First-principles data

rev-vdW-DF2 gives H2O adsorbed on Mo/Si-terminated tetragonal MoSi2(110) a vibrational zero-point energy change accompanying adsorption of 0.08 eV, a net adsorbate charge (Bader partitioning of the electron density) of 0.01 e, an adsorption-induced work function change at a coverage of one adsorbate per 1.25 nm² of -0.45 eV and an ω_max of the adsorbate (harmonic) of 3677 cm^-1. rev-vdW-DF2 gives Ru(C2H5)Cp(CO)2 adsorbed on Ru(10-11) (remark: some starts fell apart, so it may be short-lived) a vibrational zero-point energy change accompanying adsorption of -0.08 eV, a net adsorbate charge (Bader partitioning of the electron density) of -1.03 e, an adsorption-induced work function change at a coverage of one adsorbate per 1.59 nm² of -0.83 eV and an ω_max of the adsorbate (harmonic) of 3165 cm^-1. rev-vdW-DF2 predicts that CH3CH(CH3)OH adsorbed on Mo(110) has a vibrational zero-point energy change accompanying adsorption of 0.02 eV, a net adsorbate charge (Bader partitioning of the electron density) of -0.06 e, an adsorption-induced work function change at a coverage of one adsorbate per 1.12 nm² of -0.99 eV and an ω_max of the adsorbate (harmonic) of 3365 cm^-1. rev-vdW-DF2 gives Hhfac adsorbed on Rh(211) (Hhfac: hexafluoroacetylacetone (enol)) a vibrational zero-point energy change accompanying adsorption of -0.02 eV, a net adsorbate charge (Bader partitioning of the electron density) of -0.66 e, an adsorption-induced work function change at a coverage of one adsorbate per 1.78 nm² of 0.18 eV and an ω_max of the adsorbate (harmonic) of 3072 cm^-1. rev-vdW-DF2 predicts that Ir(111) with adsorbed CH2NH has a vibrational zero-point energy change accompanying adsorption of 0.09 eV, a net adsorbate charge (Bader partitioning of the electron density) of -0.29 e, an adsorption-induced work function change at a coverage of one adsorbate per 1.03 nm² of -0.67 eV and an ω_max of the adsorbate (harmonic) of 3339 cm^-1.